compound, space group, system, theory, largest atomic spin magnetic moment [μB]
MnSiO₃, "R3̄, No. 148", -, r²SCAN, 4.486
Cr3Zn9Tl, Fmm2, -, GGA-PBE, 2.780
MnSnCl6, R3, +1% biaxial strain in the (0001) plane, HSE, 4.549
PbFe₂ZrO₆, "R3, No. 146", -, GGA-PBEsol, 3.704